Computed values

An As atom (bonded to 3 H, and to Ti of the surface) of intact adsorbed AsH3 on bare C54-TiSi2(001) (coverage 0.64 per nm²) was studied in r2SCAN on r2SCAN+rVV10 geometries (remark: the thin slab distorts; the surface is metastable, as it has a lower form; at best metastable, as a reacted form is lower), where its Bader charge of As (ground state) equals 0.62 e, its Bader charge of As (with the core hole, counting its charge) equals 0.33 e and its adsorbate's gain of Bader electrons with the core hole (which overstates the charge transfer) equals 0.71.

A Zn atom (bonded to 5 O at 1.98 to 2.25 Å) in amorphous In-Ga-Zn oxide (In:Ga:Zn = 1:1:4) (defect-free, quenched sample 4) was studied in r2SCAN (remark: such values missed their lab check; a learned potential made the glass), where its quadrupole coupling C_Q of ⁶⁷Zn equals 29.6 MHz and its field-gradient asymmetry η equals 0.45.

Within HSE06, tetragonal P42/nmc ZrO2 with In substituting 6.25% of the cation sites and charge-compensating vacancies on 1.56% of the O sites (unstressed, disorder represented by a single Zr30In2O63 quasirandom cell) (remark: the same calculation in r2SCAN+rVV10 missed its lab check) is found to have a mean static permittivity (at fixed strain) of 51.7, a lowest principal static permittivity (at fixed strain) of 19.3, a middle principal static permittivity (at fixed strain) of 62.9 and a highest principal static permittivity (at fixed strain) of 73.0.

Within r2SCAN, Zn/Hf co-substituted wurtzite GaN with cation-site fractions of 4.17% Zn and 4.17% Hf (unstressed, disorder represented by a single Ga44Zn2Hf2N48 quasirandom cell) (remark: not checked against measurements) is found to have a static permittivity perpendicular to c (at fixed strain) of 9.87 and a static permittivity along c (at fixed strain) of 11.11.

Within PBEsol, a (001) superlattice of rutile TiO2 and ZrO2 (2 and 1 cation planes in turn, stress-free, space group C2/c, the ideal rutile cell's axes a ≤ b, single domain at 0 K and fixed strain) (remark: the same calculation in r2SCAN+rVV10 missed its lab check; the rutile cell can't hold a distortion that may lower it; undoped rutile TiO2 comes out much too soft) is found to have a lowest principal static permittivity of 107, a middle principal static permittivity of 112 and a highest principal static permittivity of 171.

Zr at the Σ5 (310)[001] symmetric tilt grain boundary in fcc Cu (one solute atom per 0.81 nm²) was studied in r2SCAN (remark: only its sign was checked against measurements), where its Rice-Wang change in the work of separation per solute atom (negative if embrittling) (solute left where the cleavage finds it) equals 1.37 eV and its change in the work of separation per area (solute left where the cleavage finds it) equals 0.27 J/m².

An O atom (bonded to 1 Ga and 2 Zn; 3.25 Å from the defect) at an O vacancy holding one H (charge -1; as H on metal; the missing O was bonded to 2 In and 2 Zn; nearest metals Zn at 1.9 Å, In at 2.0 Å, In at 2.5 Å, Zn at 2.8 Å and In at 3.5 Å) in amorphous InGaZnO4 cooled from the melt at 270 K/ps was studied in HSE06 on r2SCAN geometries (remark: such values missed their lab check; a learned potential made the glass; metals trap two of the electrons, and in HSE06 such forms are almost never as stable as charge +1; includes a lasting rearrangement of the glass), where its quadrupole coupling C_Q of ¹⁷O equals 4.72 MHz.

Within r2SCAN-D4//ωB97X-D3(BJ), the prereaction complex for gas-phase formation of CoHCl(CO)3 from Co(CO)3 and HCl by oxidative addition (OA) (spin-1/2 state) (remark: not checked against measurements) is found to have an enthalpy at 298 K relative to the separated reactants of -31.7 kJ/mol.